Calculated properties

β-Si₃N₄(0001) termination carrying 6.0 NH₂ + 6.0 NH per nm², N atom (in Cl2H3N2Si; bonded to 2 H and N; accepting an H bond from N, donating an H bond to N) of the adsorbed product of the step N-SiCl3* + N2H4 → N-SiCl2(NHNH2)* + HCl (earlier: SiCl4 binds at N-H and loses Cl as HCl), surface concentration Γ = 0.67 nm⁻²
functional: r2SCAN+rVV10
remark: the product may have lower forms
min. N-H bond distance: 1.01 Å
maximum bond distance r_max(N–H): 1.02 Å
N-N bond distance: 1.42 Å
hydrogen-bond distance to the H of the donor N–H group: 2.37 Å
length of the hydrogen bond donated to nitrogen, measured between H and the acceptor: 2.35 Å
height h above the top non-H atom of the adsorbate-free slab: 1.9 Å

amorphous HfO₂ bearing 6.7 fluorine atoms per square nanometer, N atom (bonded to 3 H, and to Hf of the surface; donating an H bond to F) of intact adsorbed NH3, surface concentration Γ = 0.84 nm⁻²
functional: r2SCAN+rVV10
remark: one small patch, and a learned potential made the glass; the surface is metastable, as it has a lower form; a bond of the surface opens
min. N-H bond distance: 1.01 Å
maximum bond distance r_max(N–H): 1.02 Å
length of the N-Hf bond to the substrate: 2.33 Å
length of the hydrogen bond donated to fluorine, measured between H and the acceptor: 2.03 Å
height h above the top non-H atom of the adsorbate-free slab: -0.4 Å